DFT results

AlIn2NSb2 [I-4m2, #119] by PBE+SOC (remark: doubtful: the average over energy may be far from the value at the Fermi level itself, and can even change the other way) => D(E) averaged from about 0.4 eV below to about 0.4 eV above E_F 0.260 states/eV per atom